crystal & space group & system & theory & remark & surface energy [J/m²] \\
\hline
tetragonal Cr$_3$Si$_4$ & I4/mmm, no. 139 & (112) surface, without spin polarization & GGA-PBEsol & - & 2.37 \\
tetragonal Ba$_{11}$Sr$_4$PdO$_{16}$ & I4/mmm, no. 139 & (310) surface & r²SCAN & perhaps lowered by a distortion & 0.49 \\
La5Si3O13 & P63/m & (10-10) surface & r²SCAN & - & 0.53 \\
tetragonal ordered ZnSe$_{0.75}$S$_{0.25}$ & I$\bar{4}$2m, no. 121 & (001) surface & r²SCAN & - & 0.63 \\
SnHgCs₂Te₄(211) & I4̄2m & - & r2SCAN+rVV10 & - & 0.32 \\
monoclinic Ni$_5$Ge$_3$ & C2/c, no. 15 & (20$\bar{1}$) surface, without spin polarization & r²SCAN & - & 1.53 \\
Ba2ZnN2 & I4/mmm & (110) surface & r2SCAN+rVV10 & - & 0.55 \\
tetragonal Y$_2$MgCu$_2$ & P4/mbm, no. 127 & (110) surface & r²SCAN & - & 1.18 \\
tetragonal Y$_2$Sc$_2$O & P4/mmm, no. 123 & (110) surface & r²SCAN & - & 1.17 \\
tetragonal Sc$_2$NiIr$_5$B$_2$ & P4/mbm, no. 127 & (110) surface, alternate slab termination, spin-restricted & r²SCAN & - & 2.46 \\
rhombohedral Y$_2$Rh$_3$Al & R$\bar{3}$m, no. 166 & (01$\bar{1}$2) surface & r2SCAN+rVV10 & - & 1.89 \\
monoclinic V$_5$C$_2$ & C2/m, no. 12 & (021) surface & r²SCAN & - & 3.03 \\